Compound; Space group; Functional; Result
CaAu2Al2; P4/nmm; r2SCAN; "electron occupation of the 5d subshell per gold atom 9.6; gold 5d band centre (filled states only, Fermi level at zero) -5.49 eV; electron occupation of the 3p subshell per aluminum atom 2.6; aluminum 3p band centre (filled states only, Fermi level at zero) -3.19 eV"
Tl₂TiBrCl₅; #107; r2SCAN+rVV10; "electron occupation of the 6s subshell per thallium atom 2.0; band center ε_6s − E_VBM of occupied Tl states -2.97 eV; electron occupation of the 6p subshell per thallium atom 0.7; electron occupation of the 3d subshell per titanium atom 2.4; electron occupation of the 4p subshell per bromine atom 5.3; band center ε_4p − E_VBM of occupied Br states -1.31 eV"
Sc₄IrAu₂; #166; r2SCAN; "electron occupation of the 3d subshell per scandium atom 1.8; scandium 3d band centre (filled states only, Fermi level at zero) -2.44 eV; electron occupation of the 5d subshell per iridium atom 8.1; iridium 5d band centre (filled states only, Fermi level at zero) -2.91 eV; electron occupation of the 5d subshell per gold atom 9.5; gold 5d band centre (filled states only, Fermi level at zero) -5.69 eV"
Ga₃Al₈; #12; r2SCAN; "electron occupation of the 4s subshell per gallium atom 1.1; gallium 4s band centre (filled states only, Fermi level at zero) -5.75 eV; electron occupation of the 4p subshell per gallium atom 2.1; gallium 4p band centre (filled states only, Fermi level at zero) -4.48 eV; electron occupation of the 3p subshell per aluminum atom 2.0; aluminum 3p band centre (filled states only, Fermi level at zero) -4.68 eV"
ScCu₄In; #216; r2SCAN; "electron occupation of the 5p subshell per indium atom 3.0; indium 5p band centre (filled states only, Fermi level at zero) -3.04 eV"
La₃Rh₂PdIn₃; #189; r2SCAN; "electron occupation of the 5d subshell per lanthanum atom 2.1; lanthanum 5d band centre (filled states only, Fermi level at zero) -2.22 eV; electron occupation of the 4f subshell per lanthanum atom 0.2; lanthanum 4f band centre (filled states only, Fermi level at zero) -1.56 eV; electron occupation of the 4d subshell per rhodium atom 8.4; rhodium 4d band centre (filled states only, Fermi level at zero) -2.09 eV"
Ca₂Au₂GaAl₃; #8; r2SCAN; "electron occupation of the 3p subshell per aluminum atom 2.6; aluminum 3p band centre (filled states only, Fermi level at zero) -2.98 eV"
V₃Mn₂Al₂; #166; r2SCAN; "electron occupation of the 3d subshell per vanadium atom 4.0; vanadium 3d band centre (filled states only, Fermi level at zero) -1.47 eV; electron occupation of the 3d subshell per manganese atom 5.8; manganese 3d band centre (filled states only, Fermi level at zero) -2.40 eV; electron occupation of the 3p subshell per aluminum atom 2.6; aluminum 3p band centre (filled states only, Fermi level at zero) -3.05 eV"
NaPb₂InI₆; #146; r2SCAN+rVV10; "electron occupation of the 5p subshell per iodine atom 5.3; band center ε_5p − E_VBM of occupied I states -2.14 eV"
Ba₂CaMgAl₂F₁₄; #15; r2SCAN; "electron occupation of the 5p subshell per barium atom 5.9; band center ε_5p − E_VBM of occupied Ba states -8.54 eV; electron occupation of the 3p subshell per aluminum atom 0.5; band center ε_3p − E_VBM of occupied Al states -3.11 eV; electron occupation of the 2p subshell per fluorine atom 5.8; band center ε_2p − E_VBM of occupied F states -1.61 eV"
Y₅Ru₂Bi; #140; r2SCAN; "electron occupation of the 6p subshell per bismuth atom 3.9; bismuth 6p band centre (filled states only, Fermi level at zero) -2.96 eV"
gaudefroyite (Ca₄Mn₃O₃(BO₃)₃(CO₃)); -; r2SCAN+U; "electron occupation of the 3d subshell per manganese atom 4.9; band center ε_3d − E_VBM of occupied Mn states -3.74 eV; electron occupation of the 2p subshell per boron atom 1.0; band center ε_2p − E_VBM of occupied B states -5.68 eV; electron occupation of the 2p subshell per carbon atom 1.4; band center ε_2p − E_VBM of occupied C states -8.09 eV"